Computed values

1. Ti3Ru (Fm-3m, #225): DFT-r2SCAN volume 15.7 Å^3/atom
2. MgZr4N5 (R-3m, #166): DFT-r2SCAN ΔH_f -1.80 eV atom⁻¹
3. Ti5Al2C3 MAX phase: DFT-r2SCAN calculated energy band gap 0.00 eV
4. Cu2MnTe3 (Fdd2, #43): DFT-r2SCAN ΔH_f -0.20 eV atom⁻¹
5. InGe2Bi (I-42d, #122): r2SCAN+rVV10 net spin moment 0.00 μ_B/atom
6. Sc4GeSe2 (Cmcm, #63), (011) surface plane: DFT-r2SCAN work function 2.93 eV
7. HfAl (P4/mmm, #123): DFT-r2SCAN volume 18.6 Å^3/atom
8. ErIrGe2 (Immm): DFT-r2SCAN min. mode Gruneisen parameter at Γ (wavenumbers over 50 cm⁻¹) 0.60, Gruneisen parameter of the highest-frequency Gamma-point phonon 2.40, pressure derivative of the highest zone-centre vibrational frequency 4.74 cm⁻¹ per GPa, maximum phonon frequency ω_max at the Gamma point (no NAC) 271 cm^-1, pressure derivative of the highest Raman-active phonon frequency 4.74 cm⁻¹ per GPa, hydrostatic bulk modulus 138 GPa